Simulation summary

Compound & Space group & System & Theory & Remark & Result \\
\hline
Nb-Ru-Au compound NbRuAu & #63 & (100)-oriented surface, film thickness 7.6 Å & DFT-PBEsol & - & workfunction 4.25 eV \\
GdScGe (gadolinium scandium germanide) & #139 & (100)-oriented surface, film thickness 6.3 Å & DFT-PBEsol & - & workfunction 3.43 eV \\
Ca-Ag-Bi compound Ca$_{4}$Ag$_{3}$Bi$_{8}$ & #115 & - & DFT-r2SCAN & - & DOS within ~0.4 eV of E$_{F}$ 0.584 states/eV per atom \\
Ba$_{2}$SnGeO$_{6}$ & #4 & - & SevenNet-0+D3(BJ) (machine-learned potential) & - & transverse sound velocity v$_{t}$ of the polycrystalline aggregate 2.262 km s⁻¹; Debye temperature (elastic) 286.2 K \\
HfNb2Si2 & P4/mbm & (100) surface, 6.8 Å film & r2SCAN+SOC & - & workfunction 4.09 eV \\
K$_{2}$TiS$_{3}$ (potassium titanium sulfide) & #15 & Bi on the Ti site, 1/4 substitution & DFT-HSE06 & doubtful: a missing or small moment may come from starting with too little spin, or none & theoretical largest energy gap near the Fermi level 1.503 eV; theoretical electronic gap between occupied and empty levels 0.000 eV; total magnetic moment per cell 0.000 μ_B; maximum atom-resolved spin moment 0.000 μ_B \\
CaLa2Pt2 & P4/mbm & (101) surface, 14.4 Å film & DFT-PBEsol & - & E$_{surf}$ 1.09 J m⁻² \\
TaNb$_{2}$WS$_{8}$ (tantalum niobium tungsten sulfide) & #25 & Sb on the S site (next to 1 Nb and 2 Ta), 1/16 substitution & r2SCAN+rVV10 & - & length of lattice vector a 3.278 Å; b-axis length 12.66 Å; unit-cell parameter c 5.676 Å; average distance from the dopant site to its 3 nearest neighbors 2.942 Å; relative change in volume per atom 1.523 % \\
Na2MoCl4F2 & C2/m & - & DFT-HSE06 & - & net magnetization 0.22 μB/atom \\
HfTiWGe$_{6}$ (hafnium titanium tungsten germanide) & #3 & - & DFT-PBEsol & - & DOS within ~0.4 eV of E$_{F}$ 0.319 states/eV per atom \\
BaLaTi2O5 & P4/mmm & K substituting for Ba, 1 in 4 & PET-OMAD-S (machine-learned potential) & - & ΔE$_{sub}$ 1.31 eV \\
Pd-Au-Zn compound Pd$_{3}$AuZn$_{4}$ & #123 & (110)-oriented surface, film thickness 4.1 Å & DFT-PBEsol & - & theoretical band gap 0.00 eV \\
Mg2CdZnS4 & I-42m & Hg substituting for Cd, 1 in 5 & DFT-r2SCAN & - & ΔE$_{sub}$ 1.19 eV \\
Ti$_{10}$VSb$_{5}$ (titanium vanadium antimonide) & #5 & neutral Ti monovacancy (6-fold site), 32-atom host supercell, chemical potentials taken from the elemental phases & r2SCAN+SOC & doubtful: it includes the strain energy of another functional's geometry & defect formation enthalpy ΔH$_{f}$ 1.32 eV \\
Cu$_{2}$NiSiO$_{5}$ & #12 & - & DFT-r2SCAN & - & volume 11.2 Å^3/atom \\
Sr5CaZn4 & P4/mmm & (101) surface, 11.3 Å film & rev-vdW-DF2 & doubtful: it includes the strain energy of another functional's geometry & E$_{surf}$ 0.70 J m⁻² \\